DFT results

TM predicts that Sr2LaRuO6 in P-1 has a threshold energy for strong absorption (10 per micrometer) of 2.148 eV, a reflectance at 589 nm of 25.82 %, a n at 589 nm of 3.000, an Im(ñ) at 589 nm of 0.421, a n at 193 nm of 2.305 and an Im(ñ) at 193 nm of 1.315.
DFT-PBEsol gives yavapaiite-type SrGeP2O8 in C2/m (+2.4% biaxial strain in the (001) plane, other dimensions held) a threshold energy for strong absorption (10 per micrometer) of 5.016 eV, a reflectance at 589 nm of 8.048 %, a n at 589 nm of 1.792, an Im(ñ) at 589 nm of 0.000, a n at 193 nm of 1.830 and an Im(ñ) at 193 nm of 0.253.